DFT results

BLYP run on YLuSi2O7 [C2/m] (remark: doubtful) finished: hole effective mass mh* harmonically averaged over directions = 2.777 m0
vdW-DF-cx run on BaCaTi2O6 [Fm-3m], +1.5% biaxial strain in (111), no Poisson relaxation (remark: doubtful: the result may have an error that comes from the set-up or the analysis) finished: hole effective mass mh* harmonically averaged over directions = 1.278 m0
DFT (LDA) run on TiZrSi2O8 [I-4m2], on the lattice of HfZrSi2O8 finished: hole effective mass mh* harmonically averaged over directions = 2.200 m0
DFT (PBE) run on SrMgFeH6 [F-43m] (remark: doubtful) finished: hole effective mass mh* harmonically averaged over directions = 7.788 m0
rev-vdW-DF2 run on SnPt2S6 [P-31m] finished: hole effective mass mh* harmonically averaged over directions = 0.683 m0, Voigt–Reuss–Hill shear modulus = 22.96 GPa, Young's modulus (Voigt–Reuss–Hill average) = 57.83 GPa, c11 = 160.8 GPa, c12 = 42.74 GPa
DFT (LDA) run on Mg3ZnO4 [P3m1] finished: hole effective mass mh* harmonically averaged over directions = 1.002 m0
DFT (PBEsol) run on YSc2AlN4 [I4/mmm], +3% uniaxial deformation along [100] (remark: doubtful: the gap is so narrow that the bands may be inverted) finished: hole effective mass mh* harmonically averaged over directions = 0.382 m0
optB86b-vdW run on In3AlN4 [Pm] finished: hole effective mass mh* harmonically averaged over directions = 0.182 m0